Simulation summary

With r2SCAN meta-GGA, we obtain for VIr8 intermetallic in I4/mmm, tetragonal a lattice parameter along the a axis of 8.127 Å and a c-axis length of 3.826 Å.
Calculations on the neutral S vacancy (V_S) (site 4 of 7) in Hf3ZrS7Se in Pm, monoclinic (24-atom supercell) with MS1 (remark: doubtful: the moment doesn't fit the electron count, so bands are partly filled on this k-mesh) yield a M_tot per cell of 1.691 Bohr magnetons and a largest on-site spin moment of 0.250 Bohr magnetons.
With r²SCAN+rVV10, we obtain for a sheet of Tl2ZrBr6 in R-3 (2 layers) a cleavage energy of 0.27 J/m2.
Calculations on Mn8Si in I4/mmm with SevenNet-l3i5 (machine-learned potential) yield a lowest optical phonon frequency at Γ (imaginary shown as negative) of 139.4 cm⁻¹.
Calculations on La3CePt16In4 in P-43m with HSE06 hybrid DFT yield a theoretical band gap Eg of 0.00 eV.
Calculations on the (11-20) facet of InGa3N2As2 in P3m1, trigonal (5.4 Å thick film) with HSE06 hybrid DFT yield a theoretical band gap Eg of 1.29 eV.
With DFT (PBEsol), we obtain for LiCu2TaSe3S in Cm, monoclinic an electron band mass of 0.96 m₀.
With r²SCAN+rVV10, we obtain for a neutral native S interstitial (S_i) in Y6As5S in C2/m, monoclinic (36-atom supercell) an electronic density of states near the Fermi level (within about 0.4 eV) of 0.128 states/eV per atom.
Calculations on As substituting for S (As_S) (site 4 of 4) in Hf3ZrS8 (hafnium zirconium sulfide) in C2/m, monoclinic (doped with 12.5% arsenic) with r²SCAN+D3(BJ) yield a theoretical energy of the lowest unoccupied state relative to the highest occupied state of 0.000 eV.
With DFT (PBEsol), we obtain for the (11-20) facet of Rh3Co4 intermetallic in R-3m, rhombohedral (5.2 Å thick film) an electronic density of states near the Fermi level (within about 0.2 eV) of 1.360 states/eV per atom, a spin polarisation of the electronic states near the Fermi level of -28.38 % and a largest on-site spin moment of 2.038 Bohr magnetons.
Calculations on Sc4BiTe3 (scandium bismuth telluride) in Cmmm, orthorhombic with r2SCAN meta-GGA yield a lattice parameter along the a axis of 8.379 Å, a unit-cell parameter b of 11.85 Å, a c-axis length of 4.188 Å, a D_calc of 6.163 g/cm3, a mean NN distance of 2.961 Å and a mean nearest-neighbour (NN) distance of bismuth for a coordination number of 6 of 2.961 Å.
With HSE06 hybrid DFT, we obtain for Mg3RhGa2 intermetallic in Immm, orthorhombic an electronic density of states near the Fermi level (within about 0.2 eV) of 0.351 states/eV per atom.
With HISS, we obtain for the (100) facet of YSc4AlN6 (yttrium scandium aluminum nitride) in C2/m, monoclinic (9.5 Å thick film) (remark: doubtful: the cell's symmetry or starting geometry may have kept it from a lower structure) a theoretical band gap Eg of 2.13 eV.
Calculations on a sheet of AgP2VS6 with DFT (PBEsol) (remark: not the ground state) yield a workfunction of 5.46 eV.
Calculations on Cs2PbF6 (cesium lead fluoride) in P-3m1, trigonal with r2SCAN meta-GGA (remark: doubtful) yield an orientationally averaged effective hole mass (harmonic average) of 8.357 m₀.
With HSE06 hybrid DFT, we obtain for the (11-20) facet of Fe5Pt intermetallic in R-3m, rhombohedral (3.9 Å thick film) (remark: not the ground state; doubtful: the run may have ended in a false, metastable or unconverged electronic or spin state) a workfunction of 4.12 eV.